First-principles data

Task: estimate the r2SCAN+rVV10 result for C22H16O (space group P-1).
Answer: heat of formation -0.03 eV/atom